DFT results

formula & system & method & remark & result \\
\hline
Si(110), with one H on each top Si atom, after replacing 4.8 H per nm² by Cl & reaction H(surface) + HCl(g) → Cl(surface) + H2(g), 1.25 nm² cell & RPBE//r2SCAN+rVV10 & r2SCAN+rVV10 missed its lab check on metals & coverage-averaged reaction energy, 0 → this coverage -0.50 eV; coverage-averaged reaction energy, 2.4 nm⁻² → this coverage -0.45 eV \\
m-HfO$_{2}$(-111) with 2.3 terminal and 2.3 bridging OH nm⁻², after Cl substitution of 3.1 OH nm⁻² & reaction OH(surface) + 1/2 Cl2(g) → Cl(surface) + 1/2 O2(g) + 1/2 H2(g), surface area of 1.31 nm² per cell & r2SCAN+rVV10 & not checked against measurements & coverage-averaged reaction energy, 0 → this coverage 1.11 eV \\
bare Al(110) following bromine adsorption, 8.9 × 10¹⁴ cm⁻² Br added & reaction 1/2 Br2(g) → Br(surface), surface area of 0.90 nm² per cell & RPBE//r2SCAN+rVV10 & r2SCAN+rVV10 missed its lab check; a rebuilt layer, which a real surface needn't reach & coverage-averaged reaction energy, 0 → this coverage -1.59 eV; coverage-averaged reaction energy, 6.7 nm⁻² → this coverage -1.48 eV \\
amorphous InGaZnO$_{4}$ with 3.4 oxygen atoms per nm² of its clean surface exchanged for fluorine at 2 F per O & reaction O(surface) + 2 HF(g) → 2 F(surface) + H2O(g), surface area of 1.16 nm² per cell & (RPA+rSE)@PBEsol//r2SCAN+rVV10 & not checked against measurements; a rebuilt layer, which a real surface needn't reach; one patch of a glass that a learned potential made & coverage-averaged reaction energy, 0 → this coverage -2.00 eV \\
Br/Ge(100), coverage 3.1 Br nm⁻², adsorbed on the clean p(2×2) buckled-dimer reconstruction & reaction 1/2 Br2(g) → Br(surface), surface area of 1.28 nm² per cell & rev-vdW-DF2//r2SCAN+rVV10 & r2SCAN+rVV10 missed its lab check on metals & coverage-averaged reaction energy, 0 → this coverage -1.76 eV; coverage-averaged reaction energy, 1.6 nm⁻² → this coverage -1.74 eV \\
initially bare NiAl(110), after adsorbing 13.0 N per nm² & reaction NH3(g) → N(surface) + 3/2 H2(g), 0.92 nm² cell & rev-vdW-DF2//r2SCAN+rVV10 & r2SCAN+rVV10 missed its lab check; a rebuilt layer, which a real surface needn't reach & coverage-averaged reaction energy, 0 → this coverage 0.26 eV \\
initially bare GaAs(110) surface at HF coverage of 8.9 nm⁻² & reaction HF(g) → HF(surface, split or whole), surface area of 1.35 nm² per cell & HSE06//r2SCAN+rVV10 & r2SCAN+rVV10 missed its lab check on metals & coverage-averaged reaction energy, 0 → this coverage -0.63 eV; coverage-averaged reaction energy, 6.7 nm⁻² → this coverage -0.41 eV \\
initially bare bixbyite In2O3(111), after replacing 3.4 O per nm² by S & reaction O(surface) + 1/2 S2(g) → S(surface) + 1/2 O2(g), surface area of 1.78 nm² per cell & r2SCAN+rVV10 & not checked against measurements & coverage-averaged reaction energy, 0 → this coverage 0.47 eV \\
HCl-exposed β-Si$_{3}$N$_{4}$(0001) with 6.0 NH$_{2}$/nm² and 6.0 NH/nm², after 5.3 HCl/nm² had adsorbed & reaction HCl(g) → HCl(surface, split or whole), surface area of 1.50 nm² per cell & r2SCAN+rVV10 & not checked against measurements & coverage-averaged reaction energy, 0 → this coverage -1.11 eV; coverage-averaged reaction energy, 4.0 nm⁻² → this coverage -1.12 eV \\
α-MoO$_{3}$(010) (initially bare) after replacement of 7.0 O/nm² with 2 F per O & reaction O(surface) + F2(g) → 2 F(surface) + 1/2 O2(g), surface area of 1.29 nm² per cell & RPBE//r2SCAN+rVV10 & not checked against measurements; a rebuilt layer, which a real surface needn't reach; the slab may be too thin & coverage-averaged reaction energy, 0 → this coverage -3.66 eV \\
Cl-substituted monolayer MoS$_{2}$ with 1.4 S atoms per nm² replaced & reaction S(surface) + 1/2 Cl2(g) → Cl(surface) + 1/2 S2(g), surface area of 1.40 nm² per cell & rev-vdW-DF2//r2SCAN+rVV10 & not checked against measurements & coverage-averaged reaction energy, 0 → this coverage 1.72 eV \\
(0001) face of α-quartz SiO$_{2}$ with 9.7 geminal silanols per nm², after 9.7 OH per nm² were substituted by Cl & reaction OH(surface) + HCl(g) → Cl(surface) + H2O(g), surface area of 1.44 nm² per cell & HSE06//r2SCAN+rVV10 & not checked against measurements; a rebuilt layer, which a real surface needn't reach & coverage-averaged reaction energy, 0 → this coverage 0.57 eV; coverage-averaged reaction energy, 6.3 nm⁻² → this coverage 0.74 eV \\
bare Cu(111) following fluorine adsorption, 13.7 × 10¹⁴ cm⁻² F added & reaction 1/2 F2(g) → F(surface), surface area of 0.66 nm² per cell & r2SCAN+rVV10 & this method missed its lab check; a rebuilt layer, which a real surface needn't reach & coverage-averaged reaction energy, 0 → this coverage -2.97 eV; coverage-averaged reaction energy, 9.1 nm⁻² → this coverage -2.73 eV \\
initially bare Ru(0001), after adsorbing 4.0 Cl per nm² & reaction 1/2 Cl2(g) → Cl(surface), 0.76 nm² cell & r2SCAN+rVV10 & this method missed its lab check & coverage-averaged reaction energy, 0 → this coverage -2.83 eV; coverage-averaged reaction energy, 1.3 nm⁻² → this coverage -2.84 eV \\
initially bare RuAl(110), after adsorbing 12.0 Br per nm² & reaction HBr(g) → Br(surface) + 1/2 H2(g), 1.00 nm² cell & r2SCAN+rVV10 & this method missed its lab check; a rebuilt layer, which a real surface needn't reach; r2SCAN+rVV10's magnetism here may be an artefact & coverage-averaged reaction energy, 0 → this coverage -1.29 eV \\
initially bare W(110), after adsorbing 7.1 Cl per nm² & reaction HCl(g) → Cl(surface) + 1/2 H2(g), 0.85 nm² cell & r2SCAN+rVV10 & this method missed its lab check & coverage-averaged reaction energy, 0 → this coverage -1.97 eV \\